crystal & symmetry & case & theory & result \\
\hline
VCuGa$_2$ & P4/mmm & neutral vanadium-on-Cu antisite defect, supercell of 32 atoms & DFT-r2SCAN & DOS within ~0.4 eV of E$_F$ 0.392 states/eV per atom \\
SrRhNiGa$_2$ & I$\bar{4}$m2 & Cu incorporated on the Rh sublattice, sublattice concentration 1/5 & SOGGA & DOS within ~0.4 eV of E$_F$ 0.513 states/eV per atom \\
MnAl & Pm$\bar{3}$m & Ni incorporated on the Mn sublattice, sublattice concentration 1/16 & BLYP & DOS within ~0.4 eV of E$_F$ 1.073 states/eV per atom; spin polarization near the Fermi level -46.12 %; total spin moment m$_s$ of the cell 31.38 μB; maximum spin magnetic moment on a single atom 2.377 μB \\
Hf$_2$TiNi$_2$ & C2/m & Al incorporated on the Ni sublattice, sublattice concentration 1/14 & GAM & DOS within ~0.4 eV of E$_F$ 1.139 states/eV per atom \\